With HSE06 on r²SCAN geometries, we obtain for an O atom (bonded to 2 In, 1 Ga and 1 Zn; 3.08 Å from the defect) at interstitial H (charge +1; as a hydroxyl; nearest metals Ga at 2.4 Å, Ga at 2.7 Å, In at 2.7 Å, Zn at 2.8 Å and Ga at 2.9 Å) in amorphous InGaZnO_x (In/Ga/Zn molar ratio 2/3/1) (remark: such values missed their lab check; a learned potential made the glass) a quadrupole coupling C_Q of ¹⁷O of -3.47 MHz.
Calculations on gaseous HfCl2(NH2) (name: amidodichlorohafnium) with r²SCAN-D4//ωB97X-D3(BJ) (remark: not checked against measurements) yield a vertical ionization energy of 7.39 eV, an adiabatic ionization energy of 7.12 eV, a vertical electron affinity of 0.64 eV, an adiabatic electron affinity of 0.74 eV and an anion vertical detachment energy of 0.99 eV.
With HSE06 at r²SCAN's lattice, we obtain for the Al self-interstitial in AlN (charge state +1, Cs symmetry) a bond length Al-N (the shortest at the defect, 72-site cell) of 1.836 Å.
Calculations on the aqueous HO$_{2}$⁻ etch step that breaks the Ge-Si bond of the SiGe model cluster Ge(SiH$_{3}$)(OH)$_{2}$-SiH$_{3}$ but not the etchant's O-O bond (associative pathway, 3 additional explicit waters, etchant concentration 1 mol/L) with ωB97M-V/SMD//B3LYP-D4 (remark: this method missed its lab check; ωB97M-V's barriers for Ge and SiGe are far above those from measured etch rates) yield a Gibbs energy barrier at 25 °C (largest rise from the reactants or any minimum reached first) of 88.5 kJ/mol, a log10 of the Eyring rate per bond in s⁻¹ (25 °C, 1 mol/L of etchant) of -2.7 and a log10 of the second-order Eyring rate constant per bond in L mol⁻¹ s⁻¹ (25 °C, dilute limit) of -2.7.
Calculations on Co on Hf's site in monoclinic HfO2 in P21/c (charge +2, spin 3/2, about C1 symmetry, nucleus: Co with 6 O at 1.84 to 1.97 Å, part of the defect and with the most spin) with DFT-HSE06 (remark: transition-metal guests' couplings missed their lab check; a lower, rearranged state exists; the ground state is unsure; the orbital term is left out, and may be large) yield a principal ⁵⁹Co hyperfine value (smallest in size) of 12.3 MHz, a principal ⁵⁹Co hyperfine value (middle in size) of 13.7 MHz, a principal ⁵⁹Co hyperfine value (largest in size) of -180 MHz and a core-polarization part of the isotropic ⁵⁹Co hyperfine coupling of -95.1 MHz.
With rev-vdW-DF2 on r²SCAN+rVV10 geometries, we obtain for lone lithium atom on a free-standing one-layer 1T-PtSe$_{2}$ membrane with two Se vacancies, one in each face and as near each other as possible (remark: the same calculation in r2SCAN+rVV10 missed its lab check) a binding energy (at its deepest site, against the free atom, positive if bound) of 2.86 eV and an energy relative to an adatom on the pristine sheet (at its deepest site) of -0.85 eV.
With r²SCAN+rVV10//rev-vdW-DF2, we obtain for the dissociation of adsorbed Ti(CH$_{3}$)Cl$_{3}$ into adsorbed Ti(CH$_{2}$)Cl$_{3}$ and H on the N/Ti-terminated TiN(100) surface (remark: this method puts whole depositions too far uphill) a reaction energy (each species adsorbed separately) of 0.87 eV.
With r²SCAN-D4//ωB97X-D3(BJ), we obtain for the gas-phase oxidative addition Ru(Me-amd)2(CO) + NH3 → RuH(Me-amd)2(NH2)(CO) (Me-amd: N,N'-dimethylacetamidinate) (remark: the same calculation in ωB97M-V missed its lab check on activation energies) an activation enthalpy at 298 K (from separated reactants, singlet path) of 60.3 kJ/mol.
With LAK on r²SCAN geometries, we obtain for an In atom (bonded to 6 O; 3.86 Å from the defect) at an O vacancy holding one H (charge +1; as H on metal; the missing O was bonded to 3 In and 1 Ga; nearest metals Ga at 2.0 Å, In at 2.3 Å, In at 2.4 Å, In at 2.5 Å and In at 2.9 Å) in amorphous In-Ga-Zn oxide (In:Ga:Zn = 3:1:1) (remark: such values missed their lab check, which had only other elements; a learned potential made the glass) a quadrupole coupling C_Q of ¹¹⁵In of 227 MHz.
With DFT-r2SCAN, we obtain for an extra Al atom in amorphous SiO2 (charge +2, Fermi level at mid-gap, mean over cells' lowest sites) (remark: not checked against measurements; a learned potential made the glass; charge or spin leaves the guest in some cells) a solution energy (against bulk Al) of 2.52 eV and a solution energy (against a free Al atom) of -1.06 eV.
With transition-state theory on HSE06-D3(BJ)//r²SCAN+rVV10, we obtain for the reaction Ru(tmm)(CO)3 → Ru(tmm)(CO)2* + CO (Ru(tmm)(CO)3 = tricarbonyl(trimethylenemethane)ruthenium) at a full inhibitor layer of (dimethylamino)trimethylsilane (bound by SiMe3(NMe2) + H* → SiC3H9* + C2H7N; 2.0 per nm²), less one molecule per cell, on OH- and NH-terminated β-Si$_{3}$N$_{4}$(0001) (6.0 OH/nm², 6.0 NH/nm²) (cell footprint 1.50 nm², gas pressure set to 10 Pa) (remark: not checked against measurements; an unconfirmed saddle; the slab has a lower form; with estimated vibrations) a Arrhenius activation energy of the reaction from the adsorbed state (250 °C) of 1.69 eV, a log10 of the rate constant of the reaction from the adsorbed state in s⁻¹ (250 °C) of -2.7, a log10 of the reverse rate constant in s⁻¹ (250 °C) of 8.3 and a log10 of the reaction probability per collision (250 °C) of -14.3.
Calculations on the gas-phase reaction SiH3N(CH3)2 → HN(CH3)2 + SiH2 with RPBE//PBE0-D3(BJ) (remark: the same calculation in ωB97M-V missed its lab check on main-group barriers; the saddle lies below the separated products) yield an activation enthalpy at 298 K (one step) of 240.2 kJ/mol.